## monoclinic HfO2 (space group P21/c), Hg on Hf's site, net spin 0 μB at charge 0 and 1 μB at charge -1
DD-r²SCAN + one-dimensional multiphonon theory with HSE06 coupling results
remark: a lower electronic state was found; the carrier changes its orbital on the way; one vibration describes it poorly; the host also self-traps holes; near or past the s-wave limit, so it only shows fast capture; such values missed their lab check badly, and real capture can be far faster
direct NMP hole capture cross section, 300 K, charge state -1: 6.5e-14 cm²

## amorphous indium zinc oxide with an atomic In:Zn ratio of 1:5, O atom (bonded to 4 Zn; 3.89 Å from the defect) at interstitial H (charge -1; as H on metal; nearest metals Zn at 1.6 Å, Zn at 1.7 Å, Zn at 2.7 Å, Zn at 2.7 Å and Zn at 2.8 Å)
DFT-r2SCAN results
remark: not checked against measurements; a learned potential made the glass; usually not the lowest form at this charge; without the cell's charged background, about 0.2 eV higher per unit of positive charge; with the core hole its sign may differ
ΔE_B(O 1s, initial state) with respect to the pristine-film O average: -0.17 eV
change in the atom's initial-state O 1s binding energy on introducing the defect: 0.04 eV

## gaseous Si(OH)(OEt), name: ethoxo(hydroxo)silicon
ωB97X-D3(BJ) results
Hirshfeld atomic charge of Si: 0.28 e
Hirshfeld charge on the OH ligand: -0.14 e
Hirshfeld fragment charge of the ethoxido ligand: -0.14 e

## [In(OH)(H2O)5]²⁺ dissolved in water, singlet with an octahedral ligand arrangement
B3LYP-D4/C-PCM with 12 explicit outer waters results
In–O(H) bond length (avg.): 2.099 angstrom
mean bond length ⟨In–O_w⟩: 2.227 angstrom
average number of solute–outer water hydrogen bonds with the solute as donor: 10
mean number of H-bonds accepted by the solute from the outer waters: 3.5

## Pca21-phase ZrO2 with Ce on 12.5% of cation sites, the Ce dopants taking adjacent cation planes normal to the polar phase's c axis in succession, σ = 0, Zr28Ce4O64 cell, lowest unconstrained +P → −P path found for 32 f.u.
DFT (LDA) results
remark: not checked against measurements; its saddle is one of uniform reversal
polarization reversal barrier: 8.7 meV per formula unit

## gaseous Rh(NMe2)⁺, quartet, cation of: (dimethylamido)rhodium
ωB97X-D3(BJ) results
remark: a ground state's spin is unsure
interatomic distance d(Rh-N): 1.972 angstrom

## amorphous mixed oxide of indium, gallium and zinc in the atomic proportions 2:2:1, Ga atom (bonded to 5 O; 2.70 Å from the defect) at interstitial H (charge -1; as a hydroxyl; nearest metals Ga at 2.3 Å, In at 2.6 Å, In at 2.7 Å, Ga at 2.7 Å and In at 2.9 Å)
DFT-r2SCAN results
remark: such values missed their lab check; a learned potential made the glass; the structure isn't a minimum in HSE06; metals trap two of the electrons, and in HSE06 such forms are almost never as stable as charge +1
⁷¹Ga C_Q: 13.1 MHz
asymmetry parameter of the nuclear quadrupole interaction: 0.56

## clean W(110) surface after uptake of 7.1 H atoms/nm², reaction 1/2 H2(g) → H(surface), 0.85 nm² surface cell
rev-vdW-DF2//r²SCAN+rVV10 results
remark: r2SCAN+rVV10 missed its lab check
mean energy of reaction for building up this coverage from zero: -0.72 eV
incremental reaction energy, averaged from 4.7 per nm² up to this coverage: -0.71 eV